Computed values

AsHf₂PS₂ in Imm2 by DFT (r2SCAN) => ε_2 at 3 eV excluding the intraband (Drude) term 13, ε_2 at 5 eV excluding the intraband (Drude) term 12
PdRhTa₂ in I4/mmm by DFT (r2SCAN) => ε_2 at 3 eV excluding the intraband (Drude) term 13, ε_2 at 5 eV excluding the intraband (Drude) term 12
Cu₆IO₈Tl in Fm3̄m by DFT (r2SCAN) => ε_2 at 3 eV excluding the intraband (Drude) term 6.0, ε_2 at 5 eV excluding the intraband (Drude) term 5.0
Hf₂PtRu in Cmcm by DFT (r2SCAN) => ε_2 at 3 eV excluding the intraband (Drude) term 16, ε_2 at 5 eV excluding the intraband (Drude) term 12